DFT results

With HSE, we obtain for Ti$_4$Pt$_3$NiGe$_4$ (P-4m2, no. 115) a formation energy of -0.96 eV/atom.
Calculations on the (010) surface plane of BaCu$_2$P$_4$ (Fddd, no. 70) (5.0 Å film) with GGA-PBEsol yield an electron affinity of 3.31 eV.
Calculations on Zr$_3$Sc$_3$Sn$_2$ (Fmmm, no. 69) with PET-MAD-S 1.6 (machine-learned potential) yield a formation energy of -0.44 eV/atom.
With HSE, we obtain for the (110) surface of CsCl-type LaTl (Pm-3m) (5.5 Å film) a density of states within about 0.2 eV of the Fermi level of 0.765 states/eV per atom.